orthorhombic ordered Ge0.25Si0.75 in Pmma, [100] axis strained uniaxially by -1% by LDA → mean atomic volume 20.2 Å³/atom
tetragonal In2AlP2As in I-4m2 by r2SCAN → mean atomic volume 24.6 Å³/atom
full-Heusler NbNi2Sn by PBEsol+DMFT → maximum long-time d-shell magnetic moment in the paramagnetic phase 0.112 μ_B, highest instantaneous on-site magnetic moment of the d electrons 1.726 μ_B, quasi-particle mass in units of the bare band mass 1.219
LaInS2 in R-3m by r2SCAN → density 3.874 g/cm³, avg. NN distance r_NN 2.823 Å, unit-cell parameter a 4.276 Å, c-axis length 25.81 Å, mean In-site bond distance (CN = 2) 2.801 Å
rhombohedral BaSrLaRuO6 in R3, [11-20] axis strained uniaxially by +3% by HSE06 (remark: not the ground state; without LO-TO splitting) → highest-frequency Γ mode without LO–TO splitting 740 cm-1
trigonal WTe2O8 in P-3m1 by HSE06 → computed E_gap 0.00 eV
orthorhombic InGa2N2As in Imm2, +0.75% equibiaxial strain in (001) by HSE06 → computed E_gap 0.00 eV
rhombohedral Cd3Zn4Te7 in R3m by mBEEF → computed E_gap 1.22 eV
IrCuIn2 in Pmmm by PET-MAD-S 1.6 (machine-learned potential) → wavenumber of the lowest-lying optical phonon at the Brillouin zone centre (negative if imaginary) 91.95 cm-1
In2BNP2 in Cm by rVV10 → DOS within ~0.2 eV of E_F 0.058 states/eV per atom
SrCaSn2TeS3 in Pm by MS-B86bl → mean atomic volume 29.3 Å³/atom
monoclinic Cu2HgTiSSe3 in Cm, +3% shear deformation between [001] and [010] by SevenNet-l3i5+D3(BJ) (machine-learned potential) → wavenumber of the lowest-lying optical phonon at the Brillouin zone centre (negative if imaginary) 28.09 cm-1
GaAlBP3 in Imm2 by PET-MAD-S 1.6 (machine-learned potential) → wavenumber of the lowest-lying optical phonon at the Brillouin zone centre (negative if imaginary) 121.8 cm-1, mean κ_lat (T = 300 K) 43.92 W/mK, average κ_L at 300 K (isotopically pure) 45.75 W/mK
monoclinic tin sesquioxide in C2/m by GW (G₀W₀@HSE06) → computed E_gap 2.75 eV
orthorhombic WCoNiSi3 in Pmm2 by rVV10 → DOS within ~0.4 eV of E_F 0.599 states/eV per atom
tetragonal MgLuNS in P4/mmm by PBEsol → bulk modulus 119 GPa